Computed values

Al₂Si [Fm-3m] by DFT (r2SCAN) -> volume 18.2 Å³/atom
Na3BeAlSi2O8 [P21212], (101) surface by DFT (r2SCAN) -> surface energy 1.23 J/m2